First-principles data

Crystal  System  Theory  Remark  Result
amorphous InGaZnO4 (cooled at 3 K/ps)  O atom (bonded to 1 In, 1 Ga and 1 Zn; 2.86 Å from the defect) at an O vacancy with one H 2.9 Å away (charge -1; as H on metal; the missing O was bonded to 3 In; the metals nearest to the vacant site are In at 1.9 Å, In at 1.9 Å, In at 2.0 Å, Zn at 2.9 Å and Ga at 3.5 Å)  LAK on r2SCAN geometries  such values missed their lab check; a learned potential made the glass; metals trap two of the electrons, and in HSE06 such forms are almost never as stable as charge +1; includes a lasting rearrangement of the glass  ¹⁷O QCC (C_Q) 4.60 MHz
a-InGaZnO (In:Ga:Zn = 1:4:1)  O atom (bonded to 1 In, 2 Ga and 1 Zn; 2.53 Å from the defect) at an O vacancy holding one H (charge -1; as H on metal; the missing O was bonded to 1 In and 2 Ga; nearest metals In at 1.7 Å, Ga at 1.9 Å, Ga at 1.9 Å, Ga at 3.2 Å and Ga at 3.6 Å)  r²SCAN  such values missed their lab check; a learned potential made the glass; metals trap two of the electrons, and in HSE06 such forms are almost never as stable as charge +1  ¹⁷O QCC (C_Q) -3.47 MHz; electric-field-gradient (EFG) asymmetry η 0.48
amorphous ternary oxide containing indium and zinc in a mole ratio of 1 to 2  O atom (bonded to 3 In and 1 Zn; 2.76 Å from the defect) at interstitial H (charge -1; as H on metal; nearest metals Zn at 1.6 Å, Zn at 1.8 Å, Zn at 2.5 Å, In at 2.9 Å and Zn at 3.3 Å)  HSE06 on r2SCAN geometries  such values missed their lab check; a learned potential made the glass; usually not the lowest form at this charge  ¹⁷O QCC (C_Q) -2.34 MHz
amorphous ternary oxide containing gallium and zinc in a mole ratio of 1 to 1  O atom (bonded to 1 Ga and 2 Zn; 1.73 Å from the defect) at interstitial H (charge -1; as a hydroxyl; nearest metals Zn at 2.2 Å, Zn at 2.3 Å, Ga at 2.4 Å, Ga at 2.5 Å and Zn at 2.6 Å)  LAK on r2SCAN geometries  such values missed their lab check; a learned potential made the glass; metals trap two of the electrons; includes a lasting rearrangement of the glass  ¹⁷O QCC (C_Q) 5.29 MHz
amorphous In-Ga-Zn oxide (In:Ga:Zn = 5:1:3)  O atom (bonded to 2 In and 2 Zn at 1.99 to 2.19 Å), defect-free, quenched sample 6  r²SCAN  such values missed their lab check; a learned potential made the glass  ¹⁷O QCC (C_Q) 3.39 MHz; electric-field-gradient (EFG) asymmetry η 0.38
amorphous ternary oxide containing gallium and zinc in a mole ratio of 2 to 1  O atom (bonded to 2 Ga and 1 Zn at 1.81 to 1.97 Å), quenched structure 5, no defects  r²SCAN  such values missed their lab check; a learned potential made the glass  ¹⁷O QCC (C_Q) 5.46 MHz; electric-field-gradient (EFG) asymmetry η 0.22
amorphous form of Ga2O3  O atom (bonded to 3 Ga; 3.65 Å from the defect) at an O vacancy (charge 0; the missing O was bonded to 3 Ga; nearest metals Ga at 1.7 Å, Ga at 1.7 Å, Ga at 2.1 Å, Ga at 3.1 Å and Ga at 3.2 Å)  LAK on r2SCAN geometries  such values missed their lab check; a learned potential made the glass  ¹⁷O QCC (C_Q) 4.52 MHz
a-InGaZnO (In:Ga:Zn = 2:1:3)  O atom (bonded to 1 In, 1 Ga and 2 Zn; 3.43 Å from the defect) at an O vacancy (charge 0; the missing O was bonded to 2 In and 1 Zn; nearest metals In at 1.7 Å, In at 2.2 Å, Zn at 2.4 Å, In at 3.0 Å and In at 3.1 Å)  LAK on r2SCAN geometries  such values missed their lab check; a learned potential made the glass  ¹⁷O QCC (C_Q) 1.71 MHz
a-InGaZnO (In:Ga:Zn = 1:3:2)  O atom (of a hydroxyl; neighbours Ga at 1.96 Å (which has 3 O), Zn at 2.01 Å (5 O), Zn at 2.20 Å (4 O); H at 1.000 Å; 1.0 Å from the defect) at an O vacancy holding two H (charge +2; as one H on metal and a hydroxyl; the missing O was bonded to 2 Ga and 2 Zn; nearest metals Zn at 1.5 Å, Ga at 1.9 Å, Zn at 2.2 Å, Ga at 2.3 Å and Ga at 3.3 Å)  r²SCAN  such values missed their lab check; a learned potential made the glass  ¹⁷O QCC (C_Q) -3.51 MHz; electric-field-gradient (EFG) asymmetry η 0.81
amorphous Ga-Zn oxide (Ga:Zn = 5:1)  O atom (bonded to 3 Ga; 2.37 Å from the defect) at interstitial H (charge +1; as a hydroxyl; nearest metals Ga at 2.4 Å, Ga at 2.5 Å, Ga at 2.9 Å, Ga at 3.0 Å and Ga at 3.0 Å)  HSE06 on r2SCAN geometries  such values missed their lab check; a learned potential made the glass  ¹⁷O QCC (C_Q) 3.47 MHz
amorphous ternary oxide containing indium and gallium in a mole ratio of 2 to 1  O atom (bonded to 4 In; 3.37 Å from the defect) at an O vacancy (charge +2; the missing O was bonded to 2 In and 1 Ga; nearest metals Ga at 2.0 Å, In at 2.3 Å, In at 2.6 Å, Ga at 2.9 Å and Ga at 3.7 Å)  HSE06 on r2SCAN geometries  such values missed their lab check; a learned potential made the glass  ¹⁷O QCC (C_Q) -2.77 MHz
amorphous ternary oxide containing indium and zinc in a mole ratio of 1 to 3  O atom (bonded to 1 In and 3 Zn; 3.25 Å from the defect) at an O vacancy with one H 3.4 Å away (charge -1; as H on metal; the missing O was bonded to 4 Zn; the metals nearest to the vacant site are In at 1.8 Å, Zn at 1.9 Å, Zn at 1.9 Å, Zn at 2.7 Å and Zn at 3.1 Å)  HSE06 on r2SCAN geometries  such values missed their lab check; a learned potential made the glass; it may ionize in a larger cell; metals trap two of the electrons, and in HSE06 such forms are almost never as stable as charge +1  ¹⁷O QCC (C_Q) -1.98 MHz
a-InGaZnO (In:Ga:Zn = 2:1:1)  O atom (neighbours Ga at 1.84 Å (which has 5 O), In at 2.11 Å (6 O), In at 2.30 Å (6 O), In at 2.39 Å (5 O); 2.74 Å from the defect) at interstitial H (charge -1; as H on metal; nearest metals In at 1.8 Å, Ga at 1.9 Å, Ga at 2.7 Å, Ga at 3.2 Å and In at 3.2 Å)  HSE06 on r2SCAN geometries  such values missed their lab check; a learned potential made the glass; the structure isn't a minimum in HSE06; usually not the lowest form at this charge; includes a lasting rearrangement of the glass  ¹⁷O QCC (C_Q) -4.29 MHz; electric-field-gradient (EFG) asymmetry η 0.41
amorphous ternary oxide containing indium and gallium in a mole ratio of 1 to 5  O atom (bonded to 1 In and 2 Ga; 2.79 Å from the defect) at an O vacancy (charge +2; the missing O was bonded to 1 In and 2 Ga; nearest metals Ga at 1.9 Å, In at 2.2 Å, Ga at 2.3 Å, Ga at 3.2 Å and Ga at 3.3 Å)  LAK on r2SCAN geometries  such values missed their lab check; a learned potential made the glass  ¹⁷O QCC (C_Q) 5.62 MHz
amorphous ternary oxide containing indium and gallium in a mole ratio of 3 to 1  O atom (bonded to 3 In and 1 Ga; 3.78 Å from the defect) at an O vacancy (charge 0; the missing O was bonded to 3 In and 1 Ga; nearest metals In at 1.8 Å, In at 2.0 Å, Ga at 2.1 Å, In at 2.7 Å and Ga at 3.7 Å)  LAK on r2SCAN geometries  such values missed their lab check; a learned potential made the glass; it may ionize in a larger cell  ¹⁷O QCC (C_Q) 1.83 MHz
a-InGaZnO (In:Ga:Zn = 2:3:1)  O atom (bonded to 1 In, 2 Ga and 1 Zn; 3.95 Å from the defect) at interstitial H (charge -1; as a hydroxyl; nearest metals In at 2.6 Å, Ga at 2.8 Å, In at 2.9 Å, Ga at 3.0 Å and In at 3.1 Å)  LAK on r2SCAN geometries  such values missed their lab check; a learned potential made the glass; metals trap two of the electrons, and in HSE06 such forms are almost never as stable as charge +1; includes a lasting rearrangement of the glass  ¹⁷O QCC (C_Q) -1.85 MHz